Calculated properties

According to r2SCAN+SOC, trigonal SrMgAu2Zn2 (space group P-3m1) has a D(E) averaged from about 0.2 eV below to about 0.2 eV above EF of 0.374 states/eV per atom.
At the r2SCAN+SOC level, tetragonal AgLaCu (space group P4/nmm) (using the MgLaCu cell parameters) shows a D(E) averaged from about 0.2 eV below to about 0.2 eV above EF of 0.808 states/eV per atom.
According to LAK, Ta3Ru (space group Fm-3m) (on the lattice of Ta3Nb) has a D(E) averaged from about 0.2 eV below to about 0.2 eV above EF of 0.782 states/eV per atom and an average vF of 4.057 10⁵ m/s.
At the sX-LDA level, hexagonal LaZnSi (space group P-6m2) shows a D(E) averaged from about 0.2 eV below to about 0.2 eV above EF of 0.792 states/eV per atom and an average vF of 3.291 10⁵ m/s.
At the r2SCAN+rVV10 level, HfMoNiSi2 (space group I-4m2) shows a D(E) averaged from about 0.2 eV below to about 0.2 eV above EF of 0.610 states/eV per atom.
At the OFR2 level, cubic niobium monoxide (NbO) (space group Pm-3m) (+0.5% strain applied along the [111] axis) shows a D(E) averaged from about 0.2 eV below to about 0.2 eV above EF of 0.361 states/eV per atom, a ΔE vs. the undeformed cell of 0.259 meV/atom and a uniaxial stress (tension positive) of 1.489 GPa.
At the rMS-RPBEl level, hexagonal TaNi2 (space group P6/mmm) (using the MoNi2 cell parameters) shows a D(E) averaged from about 0.2 eV below to about 0.2 eV above EF of 1.112 states/eV per atom, an average vF of 3.832 10⁵ m/s and a maximum local spin moment of 0.000 Bohr magnetons.
According to SCAN+rVV10, hexagonal ZrCuGe (space group P-62m) has a D(E) averaged from about 0.2 eV below to about 0.2 eV above EF of 0.549 states/eV per atom.
According to HSE, monoclinic Co2Fe3 (space group C2/m) ((001)-plane biaxial strain: -1.2%) has a D(E) averaged from about 0.2 eV below to about 0.2 eV above EF of 0.270 states/eV per atom, a spin polarization ratio near the Fermi energy of -17.44 %, a maximum local spin moment of 3.208 Bohr magnetons, a ΔE vs. the undeformed cell of -0.730 meV/atom and an average in-plane stress (tensile positive) of -1.009 GPa.
At the GGA-PBEsol level, orthorhombic TaW5 (space group Cmmm) shows a D(E) averaged from about 0.2 eV below to about 0.2 eV above EF of 0.369 states/eV per atom, a polycrystalline shear modulus in the Voigt-Reuss-Hill approximation of 142.4 GPa, a modulus of elasticity (Hill average) of 369.5 GPa, an unscreened plasma energy averaged over polarisation directions of 6.868 eV, a ρ0λ averaged over transport directions of 9.706 10⁻¹⁶ Ω m² and a Hill-averaged Poisson ratio of 0.298.
At the HSE level, tetragonal Ba2Y2LiAg3 (space group I4mm) shows a D(E) averaged from about 0.2 eV below to about 0.2 eV above EF of 0.772 states/eV per atom.
At the r²SCAN level, tetragonal RuPt3 (space group P4/mmm) shows a D(E) averaged from about 0.2 eV below to about 0.2 eV above EF of 1.241 states/eV per atom, an average vF of 3.769 10⁵ m/s, an unscreened plasma energy averaged over polarisation directions of 7.067 eV, an intraband plasma frequency ωp (E ∥ ab) of 7.547 eV, a c-axis Drude plasma frequency of 5.995 eV and a ρ0λ averaged over transport directions of 5.457 10⁻¹⁶ Ω m².
According to HSE, Mo3Zn (space group Pm-3n) (remark: doubtful: the average over energy may be far from the value at the Fermi level itself, and can even change the other way) has a D(E) averaged from about 0.2 eV below to about 0.2 eV above EF of 0.495 states/eV per atom.
According to r2SCAN+SOC, tetragonal Ta4Rh (space group I4/m) has a D(E) averaged from about 0.2 eV below to about 0.2 eV above EF of 0.639 states/eV per atom.
According to HSE, rhombohedral In4NP3 (space group R3m) has a D(E) averaged from about 0.2 eV below to about 0.2 eV above EF of 0.029 states/eV per atom.
At the r²SCAN level, orthorhombic LaAuZn2Sn (space group Imm2) shows a D(E) averaged from about 0.2 eV below to about 0.2 eV above EF of 0.342 states/eV per atom, an unscreened plasma energy averaged over polarisation directions of 5.034 eV and a ρ0λ averaged over transport directions of 15.85 10⁻¹⁶ Ω m².